Computed values

Within RPBE, a Ge dangling bond (backed by three Ge) near the interface of SiO2 on Ge(001) (1.1 Å into the Ge from interface 2, total charge 0, reaction: Ge• + H2O → Ge-OH + H) (remark: one path at one site in one model; the released atom ends up bonded, not free; not checked against measurements) is found to have a reaction energy (final less initial state) of 1.41 eV.
near-interface C adatom dangling bond over second-layer C, 3 × Si back bonds, SiO<sub>2</sub> on polar 4H-SiC (0.5 Å into the amorphous SiO2 from interface 1, the Si face, (0001), of 4H-SiC against SiO2, total charge 0, reaction: C• + HF → C-F + H) was studied in LC-ωPBE (remark: one path at one site in one model; the released atom ends up bonded, not free; an end point may not be fully relaxed; the path dips below its start; not checked against measurements), where its reaction energy (final less initial state) equals -0.63 eV.
a Ge dangling bond back-bonded to three Ge atoms near the GeO<sub>2</sub>/Ge(001) interface (1.5 Å into the Ge from interface 2, total charge 0, reaction: Ge-H + H′2 → Ge-H′ + HH′) was studied in HISS (remark: one path at one site in one model; not checked against measurements), where its reaction energy (final less initial state) equals 0.01 eV.
Within HSE06, a Si dangling bond (backed by two Si and one O) near the interface of HfSiO4 on Si(001) (0.6 Å into the Si from interface 2, the lower (001) face of Si against HfSiO4, total charge 0, reaction: Si-Cl + H2O → Si-OH + HCl) (remark: one path at one site in one model; the molecule starts bonded to another atom; not checked against measurements) is found to have a reaction energy (final less initial state) of 1.42 eV.
a Si DB backed by three C atoms near the 4H-SiC(0001)/Al<sub>2</sub>O<sub>3</sub> interface (0.8 Å into the 4H-SiC from interface 1, the Si face, (0001), of 4H-SiC against Al2O3, total charge 0, reaction: Si• + HCl → Si-Cl + H) was studied in HSE06 (remark: one path at one site in one model; the start was held apart, and is no minimum; the path dips below its end; not checked against measurements), where its reaction energy (final less initial state) equals -0.72 eV.
A Si dangling bond (backed by three Si, a centre of the Pb family) near the interface of SiO<sub>2</sub>/Si(001) (0.9 Å into the Si from interface 1, total charge 0, reaction: Si-Cl + H2O → Si-OH + HCl) was studied in HISS (remark: one path at one site in one model; the products have a lower arrangement; not checked against measurements), where its reaction energy (final less initial state) equals 1.61 eV.
Within r2SCAN, an O vacancy near the interface of SiO2 on the polar faces of GaN (3.0 Å into the amorphous SiO2 from interface 1, the Ga face, (0001), of GaN against SiO2, total charge 0, reaction: among the atoms of Si-Si + a free H atom, a step that breaks Ga-O and forms Si-H) (remark: one path at one site in one model; the start was held apart, and is no minimum; not checked against measurements) is found to have a reaction energy (final less initial state) of -0.63 eV.
a regular Hf-O bond near the interface of HfO<sub>2</sub> on Si(001) (1.7 Å into the amorphous HfO2 from interface 1, the upper (001) face of Si against HfO2, total charge 0, reaction: among the atoms of Hf-O + H2O, a step that breaks Si-O, Hf-O and O-H and forms Si-O, Si-O and O-H) was studied in r2SCAN (remark: one path at one site in one model; not checked against measurements), where its reaction energy (final less initial state) equals 1.44 eV.